Crystal  Symmetry  Case  Theory  Result
Al8C3N4(0001) surface  R-3m, rhombohedral  outermost layer Al, subsurface C  r²SCAN  out-of-plane displacement of outer aluminum atoms (positive away from the slab centre) -0.07 Å
L12 ZrRh3(111) surface  -  outermost layer ZrRh3, subsurface ZrRh3  r²SCAN  out-of-plane displacement of outer zirconium atoms (positive away from the slab centre) -0.11 Å; out-of-plane displacement of outer rhodium atoms (positive away from the slab centre) -0.06 Å